Computed values

With DFT (r2SCAN), we obtain for rhombohedral La$_{2}$Ir$_{7}$ in R$\bar{3}$m, No. 166 a compression modulus of 211 GPa.
Calculations on orthorhombic Ag$_{3}$TaF$_{8}$ in C222, No. 21 with r2SCAN+rVV10 yield a mean Ag Bader volume of 22.2 Å^3, a mean Ta Bader volume of 8.6 Å^3 and a mean F Bader volume of 15.0 Å^3.
With DFT (r2SCAN), we obtain for tetragonal Ba$_{2}$OF$_{2}$ in P4$_{2}$/mcm, No. 132 a number of 5p electrons per barium atom in filled states of 5.9, a mean energy of the filled barium 5p states measured from the valence band edge of -10.40 eV, a number of 2p electrons per oxygen atom in filled states of 5.4, a mean energy of the filled oxygen 2p states measured from the valence band edge of -0.26 eV, a number of 2p electrons per fluorine atom in filled states of 5.8 and a mean energy of the filled fluorine 2p states measured from the valence band edge of -3.02 eV.
With r2SCAN+rVV10, we obtain for orthorhombic K$_{2}$TiP$_{2}$ in Ibam, No. 72 a C11 of 39.0 GPa, a C12 of 22.5 GPa, a C13 of 15.1 GPa, a C22 of 48.3 GPa, a C23 of 9.7 GPa and a C33 of 83.8 GPa.
With r2SCAN+U, we obtain for orthorhombic TlZnVF$_{6}$ in Imma, No. 74 a hole effective mass along [001] of 39 m_e.
Calculations on Ag(XeF2)2(PF6) in I4/mcm with r2SCAN+rVV10 yield an avg. Bader charge (Ag) of 0.99 e, an avg. Bader charge (P) of 3.99 e, an avg. Bader charge (Xe) of 1.21 e and an avg. Bader charge (F) of -0.74 e.
Calculations on orthorhombic Rb$_{5}$CuO$_{2}$(CO$_{3}$) in Pmm2, No. 25 with r2SCAN shifted to the HSE06 gap yield a n (E ∥ a, λ = 589 nm) of 1.61, a refractive index at 589 nm for light polarized along b of 1.69 and a refractive index for 589 nm light polarised parallel to the c-axis of 1.67.
Calculations on Mg2VRh5B2 in P4/mbm with DFT (r2SCAN) yield a V/N of 12.7 A^3/atom.
With DFT (r2SCAN), we obtain for Y2AgIn2 in C2/m a number of 5p electrons per indium atom in filled states of 2.6 and an indium 5p band centre (filled states only, Fermi level at zero) of -1.98 eV.
With DFT (r2SCAN), we obtain for tetragonal ScRu$_{2}$Ge$_{2}$ in I4/mmm, No. 139 a mean Sc Bader volume of 12.2 Å^3, a mean Ru Bader volume of 19.4 Å^3 and a mean Ge Bader volume of 16.6 Å^3.
Calculations on CuPuH2Cl8 in P-1 with r2SCAN+rVV10 yield an E_above_hull of 35 meV per atom, a cohesive energy per atom of 3.19 eV/atom, a density of 3.54 g/cm³ and a spin-orbit-corrected formation energy per atom of -1.281 eV/atom.
With DFT (r2SCAN), we obtain for hexagonal Hf$_{3}$Zr$_{3}$FeSn$_{2}$ in P$\bar{6}$2m, No. 189 a net magnetization of 0.11 μ_B/atom.
Calculations on orthorhombic Fr$_{2}$SiSb$_{2}$ in Ibam, No. 72 with r2SCAN+rVV10 yield a mean Fr Bader volume of 48.4 Å^3, a mean Si Bader volume of 20.4 Å^3 and a mean Sb Bader volume of 50.3 Å^3.
With DFT (r2SCAN), we obtain for rhombohedral Ca$_{3}$MgRh$_{8}$ in R3m, No. 160 a V/N of 17.1 A^3/atom.
With DFT (r2SCAN), we obtain for tetragonal Ti$_{2}$Ni$_{2}$Al in P4$_{2}$/mnm, No. 136 an Al NQCC (absolute value) of 7.31 MHz and a highest-frequency Al NQR line of 2.19 MHz.
With DFT (r2SCAN), we obtain for monoclinic NaNb$_{2}$O$_{4}$(AsO$_{4}$) in P2$_{1}$/c, No. 14 an a-axis hole mass m$_{h}$,a of 2.8 m_e and a m$_{h}$* along b of 16 m_e.